a Ge dangling bond (backed by two Ge and one Si) near the interface of SiO2 on relaxed Si0.25Ge0.75(001), 0.5 Å into the Si0.25Ge0.75 from interface 2 by TASK (remark: one site in one model; shallow levels aren't counted) => stable charge state q at E<sub>F</sub> = E<sub>V</sub> (Si<sub>0.25</sub>Ge<sub>0.75</sub>) 0.00 e, stable charge state for the Fermi level at the Si<sub>0.25</sub>Ge<sub>0.75</sub> conduction band minimum -1 e
the reaction Al(N(CH3)2)3I* → Al(N(CH3)2)2I* + N(CH3)2* on Al-terminated γ-TiAl(110) by harmonic transition-state theory on rev-vdW-DF2 (remark: this method missed its lab check on barriers) => log10 of the forward rate constant in s⁻¹ at 200 °C 7.6, log10 of the forward rate constant in s⁻¹ at 300 °C 8.5, log10 of the forward rate constant in s⁻¹ at 400 °C 9.2, base-10 logarithm of the per-site reverse rate constant in s⁻¹ at 300 °C and unit coverages 1.9